{"formula": "In2ZrCl6", "sg": "C2/m", "case": "(001) surface, 22.9 Å film", "xc": "PET-MAD-S 1.6 (machine-learned potential)", "remark": "doubtful", "surface energy [J/m²]": 0.02}
{"formula": "MgTl₂SiTe₄", "sg": "No. 121", "case": "(100) surface, 8.3 Å thick", "xc": "HSE06", "surface energy [J/m²]": 0.13}
{"formula": "SnPtGe", "sg": "F-43m", "case": "(110) surface, 11.0 Å film", "xc": "PBEsol", "surface energy [J/m²]": 0.79}
{"formula": "VPd₅", "sg": "No. 65", "case": "(010) surface, 5.7 Å thick", "xc": "PBEsol+SOC", "remark": "doubtful: it includes the strain energy of another functional's geometry", "surface energy [J/m²]": 1.68}
{"formula": "YbVO₃", "sg": "No. 62", "case": "(001) surface, 10.3 Å thick", "xc": "HSE06", "remark": "doubtful: it includes the strain energy of another functional's geometry", "surface energy [J/m²]": 3.71}
{"formula": "Cu₂HgSiS₃Se", "sg": "No. 8", "case": "(010) surface, 7.8 Å thick", "xc": "r2SCAN", "surface energy [J/m²]": 0.47}
{"formula": "LuFe₄Ge₂", "sg": "No. 136", "case": "(100) surface, 3.5 Å thick", "xc": "CHGNet 0.3.0 (machine-learned potential)", "surface energy [J/m²]": 1.42}
{"formula": "CrRuIrGa", "sg": "No. 216", "case": "(110) surface, 10.5 Å thick", "xc": "LDA", "remark": "not the ground state; doubtful: it includes the strain energy of another functional's geometry", "surface energy [J/m²]": 2.54}
{"formula": "HfTi₃C₂As₂", "sg": "No. 156", "case": "(112̄0) surface, 8.0 Å thick", "xc": "HSE06", "remark": "doubtful: it includes the strain energy of another functional's geometry", "surface energy [J/m²]": 2.06}
{"formula": "Rh2In5", "sg": "C2/m", "case": "(001) surface, 14.3 Å film", "xc": "PBEsol", "surface energy [J/m²]": 1.04}
{"formula": "ScTaGa", "sg": "P4/nmm", "case": "(001) surface, 14.9 Å film", "xc": "r2SCAN", "surface energy [J/m²]": 0.98}
{"formula": "Ti₂C", "sg": "No. 164", "case": "(101̄0) surface, 10.5 Å thick", "xc": "r2SCAN+rVV10", "surface energy [J/m²]": 2.94}
{"formula": "B19 MoRh", "sg": "Pmma", "case": "(100) surface, 11.0 Å film", "xc": "PET-OMat-S (machine-learned potential)", "surface energy [J/m²]": 2.22}
{"formula": "Ni3Sn-type La₃Al", "case": "(0001) surface, 13.4 Å thick", "xc": "HSE06", "remark": "doubtful: it includes the strain energy of another functional's geometry", "surface energy [J/m²]": 0.83}
{"formula": "Pt₇AlGe₂", "sg": "No. 139", "case": "(100) surface, 7.9 Å thick", "xc": "N12", "remark": "doubtful: it includes the strain energy of another functional's geometry", "surface energy [J/m²]": 1.53}
{"formula": "NdScGe", "sg": "I4/mmm", "case": "(100) surface, 6.4 Å film", "xc": "PBEsol", "surface energy [J/m²]": 1.23}
{"formula": "ZrIn3", "sg": "I4/mmm", "case": "(100) surface, 8.4 Å film", "xc": "LDA", "remark": "doubtful: it includes the strain energy of another functional's geometry", "surface energy [J/m²]": 1.39}
{"formula": "Ag2CdSiS2Se2", "sg": "Fmm2", "case": "(110) surface, 11.3 Å film", "xc": "PET-OMAD-S (machine-learned potential)", "surface energy [J/m²]": 0.58}
{"formula": "BeZnS2", "sg": "Cm", "case": "(010) surface, 3.6 Å film", "xc": "PBEsol", "surface energy [J/m²]": 0.47}
{"formula": "Ta₅W₂", "sg": "No. 166", "case": "(0001) surface, 19.5 Å thick", "xc": "r2SCAN", "surface energy [J/m²]": 3.43}
{"formula": "Ta₂Ru", "sg": "No. 123", "case": "(110) surface, 4.5 Å thick", "xc": "LDA", "remark": "doubtful: it includes the strain energy of another functional's geometry", "surface energy [J/m²]": 2.71}
{"formula": "Mg₂AgGaSe₄", "sg": "No. 121", "case": "(100) surface, 6.0 Å thick", "xc": "r2SCAN", "surface energy [J/m²]": 0.72}
{"formula": "HT-TiPtGe", "sg": "No. 62", "case": "(010) surface, 3.9 Å thick", "xc": "r2SCAN", "surface energy [J/m²]": 1.76}
{"formula": "TiIrGe", "sg": "No. 62", "case": "(001) surface, 7.3 Å thick", "xc": "HSE06", "remark": "doubtful: it includes the strain energy of another functional's geometry", "surface energy [J/m²]": 2.31}